{"compound": "CdMg₃O₄", "space_group": "Pmn2₁", "system": "substitutional Hg impurity at the Cd site (Hg_Cd), substituted fraction x = 1/4", "method": "hybrid DFT (HSE06)", "remark": "doubtful: it includes the strain energy of another functional's geometry", "substitution energy [eV]": 1.76}
{"compound": "SnAg₂Ca", "space_group": "Pmmn", "system": "substitutional Hf impurity at the Ca site (Hf_Ca), substituted fraction x = 1/8", "method": "DFT (LDA)", "remark": "doubtful: it includes the strain energy of another functional's geometry", "substitution energy [eV]": 1.31}